DFT results

Calculations on a neutral Sc vacancy in Y3ScIr4 [P4/mmm] (32-atom cell) with r2SCAN (remark: doubtful) yield a density of states within about 0.4 eV of the Fermi energy of 0.352 states/eV per atom.
With PBEsol, we obtain for a (100)-oriented surface of RuCoNiAl [I-4m2] (slab thickness = 7.2 Å) an average nearest-neighbor distance ⟨dNN⟩ of 2.470 Å, a z_max − z_min of the slab's atomic positions of 5.489 Å and a shortest interatomic distance d_min of 2.410 Å.
With MACE-MPA-0 (machine-learned potential), we obtain for Mg3Sc4Cu [P4/mmm] a V/N of 22.0 Å³/atom.
Calculations on a (100)-oriented surface of MgZn2S2Se [Imm2] (slab thickness = 7.8 Å) with PBEsol yield an ionization potential (IP) of 6.01 eV.
With PBEsol, we obtain for a neutral missing cobalt atom (site 2 of 2) in Fe6Co4PdNi [P2/m] (24 atoms per supercell, pure elements as reference) an energy of formation of 1.68 eV.
Calculations on O substituting for N (site 3 of 3) in Ti2HfCN2 [P-3m1] (1 in 16) with r2SCAN yield a lattice parameter a of 3.101 Å, a unit cell dimension c of 15.10 Å, a mean dopant–neighbour distance over the 6 closest atoms of 2.308 Å and a relative change in volume per atom of 0.057 %.
Calculations on Sr2Ag2Zn [C2/m] with LDA yield a V/N of 24.7 Å³/atom.
With PET-OMAD-S+D3(BJ) (machine-learned potential), we obtain for germanium replacing bismuth (6-fold site) in laitakarite (Bi4Se3) (on 1 of 16 sublattice sites) a ΔE_sub of 0.09 eV.
Calculations on a neutral missing scandium atom in ScIrCoB2 [I-4m2] (supercell of 25 atoms) with PBEsol yield a density of states within about 0.4 eV of the Fermi energy of 0.522 states/eV per atom.
Calculations on a (100) film of Mg2Ir3Zn6 (film thickness ~9 Å, plane indexed on the ordered lattice) with BEEF-vdW yield an electron work function of 4.15 eV.
With r2SCAN, we obtain for Au substituting for Ag (site 2 of 5) in Ag5CuSn2 [Fmm2] (1 in 20) a lattice parameter a of 9.445 Å, a cell parameter along the b axis of 11.92 Å, a unit cell dimension c of 10.29 Å, a mean dopant–neighbour distance over the 12 closest atoms of 2.960 Å and a relative change in volume per atom of 0.015 %.
Calculations on a neutral Ga vacancy (site 5 of 5) in Ga5AlNP5 [Pm] (24-atom cell, from the pure elements) with PBEsol+D3(BJ) (remark: doubtful: it includes the strain energy of another functional's geometry) yield an energy of formation of 4.36 eV.
Calculations on VRh2Ga [I4/mmm] with r2SCAN yield a density of states within about 0.4 eV of the Fermi energy of 0.616 states/eV per atom, a spin polarisation in the vicinity of the Fermi level of 45.88 % and a maximum atom-resolved spin moment of 0.844 μB.
With HSE06, we obtain for a neutral missing scandium atom (next to 3 As and 3 Te) in Sc8As3Te4S [R-3m] (32 atoms per supercell, pure elements as reference) (remark: doubtful: it includes the strain energy of another functional's geometry) an energy of formation of 1.98 eV.
With r2SCAN+D3(BJ), we obtain for the (111) surface of L12 ZrPt3 [Pm-3m] (4.6 Å film) a density of states within about 0.2 eV of the Fermi energy of 0.911 states/eV per atom.
Calculations on a sheet of Hf3S2SeTe3 [R3] (4-layer stack) with HSEsol yield a calculated Eg^dir of 1.165 eV.
With vdW-DF2, we obtain for a neutral O interstitial in Ba2InGa7 [P-4m2] (30-atom cell, from the pure elements) (remark: doubtful: it includes the strain energy of another functional's geometry) an energy of formation of -2.92 eV.
Calculations on a neutral Y-on-Hf antisite in YHfGe [P4/nmm] (24-atom cell) with optB86b-vdW yield a density of states within about 0.4 eV of the Fermi energy of 0.819 states/eV per atom.
With HSE06, we obtain for In2AlGa3As4Sb2 [P1] a V/N of 26.6 Å³/atom.
Calculations on indium replacing titanium in Hf2TiGeO8 [Pmmm] (on 1 of 4 sublattice sites) with MS-B86bl (remark: doubtful: it includes the strain energy of another functional's geometry) yield a ΔE_sub of 6.62 eV.
With r2SCAN, we obtain for a (100)-oriented surface of SrLaSi4 [I-4m2] (slab thickness = 8.7 Å) an average nearest-neighbor distance ⟨dNN⟩ of 2.574 Å, a z_max − z_min of the slab's atomic positions of 6.721 Å and a shortest interatomic distance d_min of 2.298 Å.
Calculations on a (100)-oriented surface of Ca2MoO5 [C2] (slab thickness = 4.3 Å) with MGGAC yield an electron affinity χ of 1.72 eV.
With HSE06, we obtain for the (11-20) surface of Hf2ZrVN4 [R3m] (4.7 Å film) a density of states within about 0.2 eV of the Fermi energy of 0.213 states/eV per atom.
With PBEsol, we obtain for barium replacing strontium in Sr2CaAl9 [R-3m] (on 1 of 8 sublattice sites) a ΔE_sub of 0.16 eV.
Calculations on Y2RuCoSi2 [P-4m2] with PBEsol yield a density of states within about 0.4 eV of the Fermi energy of 0.599 states/eV per atom.
With LDA, we obtain for the (010) surface of Sc2S3 [Fddd] (10.3 Å film) an ionization potential (IP) of 5.83 eV.
Calculations on SnO2 (tin dioxide) [Fd-3m] with r2SCAN yield a ΔEf of -1.63 eV per atom. Experimentally, SnO2 (P42/mnm) has a formation enthalpy of -577.6 kJ/mol (298 K).
Calculations on Pt6CoAl2 [Fmmm] with EAM (force field) yield a bulk modulus K of 236 GPa.
With mBEEF, we obtain for a neutral missing oxygen atom (next to 2 Cd and 2 Zn) in MgCdZnO3 [P-4m2] (48 atoms per supercell, pure elements as reference) (remark: doubtful: it includes the strain energy of another functional's geometry) an energy of formation of 3.16 eV.
Calculations on platinum replacing niobium (12-fold site) in Nb5Se4 [I4/m] (doped with 10% platinum) with PBEsol yield a density of states within about 0.4 eV of the Fermi energy of 0.525 states/eV per atom.
With rMS-RPBEl, we obtain for Ti2AlC MAX phase [P63/mmc] a V/N of 14.0 Å³/atom.
Calculations on a (110)-oriented surface of SrCaGe [F-43m] (slab thickness = 13.0 Å) with r2SCAN yield an electron affinity χ of 2.81 eV.